orthorhombic Cu$_{3}$Al intermetallic (Pmmn), Cu–Al vacancy pair, a < b setting by r2SCAN + transition-state theory with r2SCAN vibrations (remark: this method missed its lab check on diffusion in compounds; its lowest form is 2 × Cu vacancy plus Cu on Al's site; a lower path may exist) → log10 of the defect diffusion coefficient along the a axis in cm²/s at 300 °C -11.1
bare m-HfO$_{2}$(001) + 2.8 HF(ads)/nm² in a rearranged geometry, 1.05 nm² slab cell by r2SCAN+rVV10 (remark: a rebuilt layer, which a real surface needn't reach) → mean Bader charge before modification of surface O bonded to 1 H of the added atoms -1.28 e, final-state mean Bader charge of surface oxygen bonded to 1 added H -1.29 e, mean d(O–Hf) of intact back bonds, pre-modification, surface O receiving 1 added H 1.969 Å, mean bond distance from surface O carrying 1 added H to its back-bonded Hf neighbors, intact bonds, after modification 2.153 Å
aqueous conversion of [Hg(NH3)3(H2O)2]²⁺ (trigonal bipyramidal, singlet) to [Hg(NH3)3]²⁺ (T-shaped, singlet), any H2O consumed or released counted as liquid water by PBE0-D3(BJ)/SMD//B3LYP-D4 with no outer waters (remark: not checked against measurements) → standard Gibbs free energy change at 25 °C -10.1 kJ/mol
monoclinic indium gallium zinc oxide (P2/m), Mn substitutional on Ga, Ga and Zn ordered in rows, charge +1, spin 3/2, about Cs symmetry, nucleus: Mn with 5 O at 1.78 to 2.02 Å, part of the defect and with the most spin by PBEsol on HSE06 geometries → integrated spin magnetization in the atom's Voronoi volume 2.642 electrons
amorphous 3:1:2 indium-gallium-zinc oxide, O atom (bonded to 3 In and 1 Zn; 2.78 Å from the defect) at interstitial H (charge -1; as a hydroxyl; nearest metals In at 2.3 Å, In at 2.4 Å, In at 2.4 Å, In at 2.8 Å and In at 2.9 Å) by LAK on r2SCAN geometries (remark: such values missed their lab check; a learned potential made the glass; it may ionize in a larger cell; metals trap two of the electrons, and in HSE06 such forms are almost never as stable as charge +1) → C_Q(¹⁷O) -2.29 MHz
α-cristobalite SiO$_{2}$(101) surface with 4.9 single silanol groups per nm², gain peak (mostly the O-H stretch of weakly hydrogen-bonded OH bonded to Si; the 4th highest in wavenumber of 4 such) in the infrared difference spectrum (after less before, reacting groups only, field normal to the surface, 20 cm-1 line width) of the step O-H* + MoOCl4 → O-MoOCl3* + HCl, 1.6 nm² per periodic cell by r2SCAN+rVV10 (remark: such values missed their lab check in r2SCAN+rVV10; the product may have lower forms) → harmonic frequency ω 3672 cm⁻¹
hydroxylated anatase TiO$_{2}$(001) with 4.7×10¹⁴ cm⁻² terminal OH groups, reaction O-H* + (O)2TiCl2* → (O)3TiCl* + HCl (later ligand exchange; following O-H* + TiCl4 → O-TiCl3* + HCl and then O-H* + O-TiCl3* → (O)2TiCl2* + HCl; the grafted Ti is bonded to two O of the surface), in-plane supercell area 1.28 nm² by transition-state theory on HSE06-D3(BJ)//r2SCAN+rVV10 (remark: r2SCAN+rVV10 missed its lab check on barriers; may be largely strain) → log k (base 10, s⁻¹), 100 °C -4.9, log k (base 10, s⁻¹), 200 °C -1.5, log k (base 10, s⁻¹), 300 °C 0.8, log k (base 10, s⁻¹), 400 °C 2.4
AlH(N(CH3)2)2 adsorbed on Al-terminated θ-CuAl2(001) by optB88-vdW//rev-vdW-DF2 (remark: the same calculation in rev-vdW-DF2 missed its lab check) → energy of adsorption (negative = exothermic) -2.74 eV, E$_{form}$ using solid Al and CH$_{4}$, NH$_{3}$ and H$_{2}$ gases as references 0.64 eV